First-principles data

## Pd2AuIn (Pmma)
r²SCAN results
enthalpy of formation: -0.43 eV atom⁻¹

## Cr3Tl2LiF12 (C2)
r2SCAN+U results
enthalpy of formation: -2.84 eV atom⁻¹

## CaScSi3O9H (P-1)
r²SCAN results
enthalpy of formation: -3.07 eV atom⁻¹

## CuNaK4As2 (P63/mmc)
r2SCAN+rVV10 results
enthalpy of formation: -0.42 eV atom⁻¹

## Sr4BiSbO (Cmcm)
r2SCAN+rVV10 results
enthalpy of formation: -1.79 eV atom⁻¹

## C17H18N2O (P-1)
r2SCAN+rVV10 results
enthalpy of formation: -0.06 eV atom⁻¹

## Ca3Au2Al4 (C2/m)
r²SCAN results
enthalpy of formation: -0.55 eV atom⁻¹

## Cr3Co13 (Amm2)
r²SCAN results
enthalpy of formation: 0.13 eV atom⁻¹

## Rb2ZrAs2S6 (P-3)
r2SCAN+rVV10 results
enthalpy of formation: -1.08 eV atom⁻¹

## ZnAu4Sr (C2/m)
r²SCAN results
enthalpy of formation: -0.48 eV atom⁻¹

## cesium trichlorocuprate(II) (CsCuCl3) (C2/m)
r2SCAN+rVV10 results
enthalpy of formation: -1.47 eV atom⁻¹

## PtSc6As2S3 (C2/m)
r²SCAN results
enthalpy of formation: -1.76 eV atom⁻¹

## Ag6(AsF6)F6 (R-3)
r²SCAN results
enthalpy of formation: -1.54 eV atom⁻¹

## indium(I) selenide (In2Se) (P63/mmc)
r2SCAN+rVV10 results
enthalpy of formation: -0.36 eV atom⁻¹

## Fr6I2Br3 (C2/m)
r2SCAN+rVV10 results
enthalpy of formation: -1.65 eV atom⁻¹

## Ga2CoLa3O9 (P-3m1)
r2SCAN+U results
enthalpy of formation: -2.86 eV atom⁻¹

## Hf3MnK2S8 (R3m)
r2SCAN+rVV10 results
enthalpy of formation: -1.68 eV atom⁻¹

## SnPd3O6 (Cmmm)
r²SCAN results
enthalpy of formation: -0.82 eV atom⁻¹

## MgCd(NO2)4·2H2O (C2/c)
r²SCAN results
enthalpy of formation: -0.82 eV atom⁻¹

## W3Ti2Si4 (P21/c)
r²SCAN results
enthalpy of formation: -0.42 eV atom⁻¹

## Pb13Rh4Sr3 (Pm-3n)
r²SCAN results
enthalpy of formation: -0.38 eV atom⁻¹

## Np2RbSbS8 (Cm)
r2SCAN+rVV10 results
enthalpy of formation: -1.25 eV atom⁻¹

## Au6PtPd3 (P21/m)
r²SCAN results
enthalpy of formation: -0.07 eV atom⁻¹

## Ga2FeTa3Hf3 (P-62m)
r²SCAN results
enthalpy of formation: -0.29 eV atom⁻¹

## Au8Cu2Pd3 (P2/m)
r²SCAN results
enthalpy of formation: -0.05 eV atom⁻¹

## Co4YB (P6/mmm)
r²SCAN results
enthalpy of formation: -0.21 eV atom⁻¹

## NiMnP2 (Pmn21)
r²SCAN results
enthalpy of formation: -0.49 eV atom⁻¹

## La3Zn2Ge4 (C2/m)
r²SCAN results
enthalpy of formation: -0.76 eV atom⁻¹

## PuLaTl2Se4 (P2/m)
r2SCAN+rVV10 results
enthalpy of formation: -1.52 eV atom⁻¹

## AuAgZr2 (P4mm)
r²SCAN results
enthalpy of formation: -0.37 eV atom⁻¹

## Ta2Cr3Ge (P63/mmc)
r²SCAN results
enthalpy of formation: -0.16 eV atom⁻¹

## Pt4AcCe2 (Immm)
r²SCAN results
enthalpy of formation: -1.21 eV atom⁻¹